Computed values

α-Zn3P2 (P4_2/nmc, No. 137) by HSE06 => calculated Eg (direct) 1.17 eV, theoretical density 4.58 g cm⁻³, decomposition energy ΔEd (compound minus competing phases) -80 meV atom⁻¹; vs measured: band gap = 1.5 eV (tetragonal, direct), density = 4.55 g/cm³ (288 to 298 K)